crystal & system & theory & remark & result \\
\hline
neutral Li atom interacting with a neutral Cu atom in vacuum & lowest electronic state found, positive when Cu carries the partial positive charge & scalar-relativistic r2SCAN & - & dipole moment with the atoms 1.3 Å apart -3.55 D; dipole moment with the atoms 1.4 Å apart -3.56 D; dipole moment with the atoms 1.5 Å apart -3.62 D; dipole moment with the atoms 1.6 Å apart -3.72 D; dipole moment with the atoms 1.8 Å apart -4.00 D \\
gaseous YH(NHMe)2 & name: hydridobis(methylamido)yttrium & ωB97M-V without VV10//ωB97X-D3(BJ) & - & dipole moment 2.40 D \\
gaseous Al(iPr)3 & name: triisopropylaluminium & ωB97M-V without VV10//ωB97X-D3(BJ) & - & dipole moment 0.16 D \\
gaseous Al(CH3O)I2 & - & PBE0-D3(BJ) & - & electric dipole moment 1.27 D; orbital energy of the HOMO, ε$_{HOMO}$ -7.78 eV; calculated H-L gap 6.34 eV; zero-point vibration energy 116.3 kJ mol⁻¹; S$_{m}$° (T = 298 K) 399 J/(mol K) \\
gaseous SiH2Cl2 & - & PBE0-D3(BJ) & - & electric dipole moment 1.18 D; orbital energy of the HOMO, ε$_{HOMO}$ -9.12 eV; calculated H-L gap 8.76 eV; zero-point vibration energy 53.5 kJ mol⁻¹; S$_{m}$° (T = 298 K) 287 J/(mol K) \\
gaseous TiCl3I & name: trichloroiodotitanium & ωB97M-V without VV10//ωB97X-D3(BJ) & - & dipole moment 0.38 D \\
an isolated pair of neutral Rh and Lu atoms & lowest electronic state found, positive if the Lu end is positive & scalar-relativistic r2SCAN & - & dipole moment with the atoms 0.35 Å apart -0.38 D; dipole moment with the atoms 0.4 Å apart 2.27 D; dipole moment with the atoms 0.45 Å apart -1.99 D; dipole moment with the atoms 0.5 Å apart -0.23 D; dipole moment with the atoms 0.6 Å apart 1.56 D; dipole moment with the atoms 0.7 Å apart 4.21 D \\
gaseous NiO(CO)3 & - & ωB97X-D3(BJ) & a species has a lower, rearranged form & dipole moment 3.56 D \\
neutral S atom interacting with a neutral Xe atom in vacuum & lowest electronic state found, positive when Xe carries the partial positive charge & scalar-relativistic r2SCAN & - & dipole moment with the atoms 2 Å apart 3.35 D; dipole moment with the atoms 2.2 Å apart 3.71 D; dipole moment with the atoms 2.4 Å apart 3.82 D; dipole moment with the atoms 2.6 Å apart 1.82 D; dipole moment with the atoms 2.8 Å apart 1.54 D; dipole moment with the atoms 3 Å apart 1.21 D \\
gaseous MoOBr2 & - & PBE0-D3(BJ) & - & electric dipole moment 0.01 D; orbital energy of the HOMO, ε$_{HOMO}$ -7.34 eV; calculated H-L gap 3.87 eV; zero-point vibration energy 12.0 kJ mol⁻¹; S$_{m}$° (T = 298 K) 357 J/(mol K) \\
neutral Ti atom interacting with a neutral Cu atom in vacuum & lowest electronic state found, positive when Cu carries the partial positive charge & scalar-relativistic r2SCAN & - & dipole moment with the atoms 1.8 Å apart -1.63 D; dipole moment with the atoms 2 Å apart -1.55 D \\
gaseous Zn2(C7H16NO)2(Et)2 (C7H16NO has SMILES CN(C)CCC(C)(C)[O-]) & from the crystal with space group P21/c, 2 formula units per primitive cell & rev-vdW-DF2 & - & dipole moment 0.00 D; lowest harmonic frequency 25 1/cm; mean distance between bonded zinc and oxygen atoms 2.010 Å; mean distance between bonded zinc and carbon atoms 1.979 Å; mean distance between bonded zinc and nitrogen atoms 2.243 Å \\
gaseous PbBr2 & from the crystal with space group Pnma, 4 formula units per primitive cell & rev-vdW-DF2 & - & dipole moment 4.07 D; lowest harmonic frequency 61 1/cm \\
gaseous InF2I & name: difluoroiodoindium & ωB97M-V without VV10//ωB97X-D3(BJ) & - & dipole moment 2.70 D \\
neutral Sc atom interacting with a neutral As atom in vacuum & lowest electronic state found, positive when As carries the partial positive charge & scalar-relativistic r2SCAN & - & dipole moment with the atoms 1.2 Å apart -1.31 D; dipole moment with the atoms 1.3 Å apart -1.60 D; dipole moment with the atoms 1.4 Å apart -0.33 D; dipole moment with the atoms 1.5 Å apart -1.40 D; dipole moment with the atoms 1.6 Å apart -2.21 D; dipole moment with the atoms 1.8 Å apart -4.43 D \\
gaseous InH(OtBu) & name: (tert-butoxo)hydridoindium & ωB97M-V without VV10//ωB97X-D3(BJ) & - & dipole moment 1.62 D \\